We ran r2SCAN+rVV10 on CsPbBiBr6 (Pc) and found that its V/N is 35 Å3/atom.